We ran r2SCAN-D4/SMD//B3LYP-D4 on HF-mediated Ga–As bond scission in the GaAs model cluster GaCl$_{2}$(H$_{2}$O)-AsH$_{2}$ in water (with 3 extra explicit water molecules and 1 M etchant, route where the new group first attaches to the metal) (remark: this method missed its lab check; the metal has fewer neighbors than in many solids, so may react far more easily than its film; the metal may hold too few waters; ωB97M-V's barriers on metals are below measured ones) and found that its Gibbs free energy barrier at 25 °C (largest rise from the reactants or any preceding minimum) is 39.0 kJ/mol and its per-bond log10 TST rate (rate in s⁻¹) for 1 M etchant at T = 25 °C is 6.0.
We ran r2SCAN-D4/SMD//B3LYP-D4 on the aqueous reaction between the OH⁻ anion and Ge(OH)$_{3}$-H that breaks the Ge–H bond (3 additional explicit water molecules, 1 M etchant, associative pathway, not the lowest path found) (remark: this method missed its lab check; ωB97M-V's barriers for Ge and SiGe are far above those from measured etch rates) and found that its Gibbs free energy barrier at 25 °C (largest rise from the reactants or any preceding minimum) is 88.7 kJ/mol.
We ran r2SCAN-D4/SMD//B3LYP-D4 on the aqueous cleavage of the Ta-O bond of TaO(OH)2-OTaO(OH)2 (a cluster model of Ta2O5) by HCl (3 further explicit waters, etchant at 1 mol/L, its parts already together, a path on which the metal first binds the new group) (remark: this method missed its lab check; rough, as its top isn't a saddle; the metal has fewer neighbors than in many solids, so may react far more easily than its film; the metal may hold too few waters; ωB97M-V's barriers on metals are below measured ones; forms with a further bridge, which can be much lower, were left out) and found that its Gibbs free energy barrier at 25 °C (largest rise from the reactants or any preceding minimum) is 37.4 kJ/mol and its log10 k (Eyring, per bond, k in s⁻¹, 25 °C, 1 M preassociated etchant) is 6.2.
When the aqueous-phase reaction of OH⁻ with Si(OH)F$_{2}$-SiH$_{3}$ (Si cluster model) that breaks the Si-Si bond (3 additional explicit water molecules, 1 M etchant, associative pathway, not the lowest path found) is calculated with ωB97M-V/C-PCM//B3LYP-D4 (remark: this method missed its lab check), the Gibbs free energy barrier at 25 °C (largest rise from the reactants or any preceding minimum) is 45.7 kJ/mol.